Simulation summary

When C on O's site next to Fe on Ga's site in beta-Ga2O3 (C2/m) (charge +1, spin 2, on the Ga site with 6 O at a mean 2.00 Å and the O site with 3 Ga at a mean 1.87 Å, about Cs symmetry, nucleus: Ga with 4 O at 1.83 to 1.86 Å, 3.35 Å from the atom with the most spin, mean of 2 alike) is calculated with HSE06 (remark: may be spin-contaminated; the isotropic part lacks core polarization), the smallest-magnitude principal value of the ⁶⁹Ga hyperfine tensor is 7.17 MHz, the middle principal value of A(⁶⁹Ga) by magnitude is 7.74 MHz and the largest-magnitude principal value of the ⁶⁹Ga hyperfine tensor is 10.3 MHz.
When Ga-site Co in GaN (charge +1, spin 5/2, about C3v symmetry, nucleus: Ga with 4 N at 1.94 to 1.95 Å, 4.51 Å from the atom with the most spin, mean of 3 alike) is calculated with HSE06 (remark: the isotropic part lacks core polarization), the smallest-magnitude principal value of the ⁶⁹Ga hyperfine tensor is -0.40 MHz, the middle principal value of A(⁶⁹Ga) by magnitude is -0.90 MHz and the largest-magnitude principal value of the ⁶⁹Ga hyperfine tensor is -0.94 MHz.